[B2GP-PLYP-D3(BJ)//ωB97X-D3(BJ)] gas-phase EI fragmentation pathway ReO2(OH) + e⁻ → ReO(OH) + O⁺ + 2e⁻ (remark: not checked against measurements): thermodynamic threshold (T = 0 K) = 20.82 eV
[hybrid DFT (HSE06)] interstitial F in an Ru(0001)-electroded amorphous SiO2 stack with an areal O excess of 1.1 nm⁻², 8.2 Å from the outer electrode plane, interface 1, amorphous SiO2 region, 10.5×10¹³ per cm² (remark: one site in one model; includes another atom's leaving its site; a lone defect's would differ; run without spin; only one void was searched; not checked against measurements): formation energy at the metal gate Fermi level, chemical potential from F2 molecules = -2.35 eV
[r2SCAN on HSE06 geometries] corundum (Al2O3), fluorine substitutional on oxygen (F_O), charge 0, spin 1/2, about C2 symmetry, nucleus: O with 4 Al at 1.87 to 1.99 Å, 1.89 Å from the atom with the most spin, mean of 2 alike (remark: this charge is never the stable one): ¹⁷O quadrupole coupling constant = 2.69 MHz, Voronoi spin population of the atom = 0.022 electrons
[ωB97M-V//ωB97X-D3(BJ)] gas-phase dissociative electron attachment e⁻ + IrMe(CO)2 → Ir(CO)2 + CH3⁻ (remark: not checked against measurements): thermodynamic threshold (T = 0 K) = 2.19 eV